Simulation summary

Q: What does unimolecular rate theory on CCSD(T)//PBE0-D3(BJ) give for gaseous Pt(CH3)3Cp (10 Pa in 100 Pa of N2) (remark: the same calculation in ωB97M-V missed its lab check on main-group rates; faster routes may be missing)?
A: The log10 of an upper bound on the total one-step unimolecular decomposition rate in s⁻¹ (300 °C) is -1.7 and the log10 of an upper bound on the total one-step unimolecular decomposition rate in s⁻¹ (400 °C) is 1.3.

Task: estimate the unimolecular rate theory on r2SCAN-D4//PBE0-D3(BJ) result for gaseous Sc(Me-amd)3 (10 Pa in 100 Pa of N2, Me-amd: N,N'-dimethylacetamidinate) (remark: the same calculation in ωB97M-V missed its lab check on main-group rates).
Answer: log10 of an upper bound on the total one-step unimolecular decomposition rate in s⁻¹ (100 °C) -18.3, log10 of an upper bound on the total one-step unimolecular decomposition rate in s⁻¹ (200 °C) -10.8, log10 of an upper bound on the total one-step unimolecular decomposition rate in s⁻¹ (300 °C) -5.7 and log10 of an upper bound on the total one-step unimolecular decomposition rate in s⁻¹ (400 °C) -2.0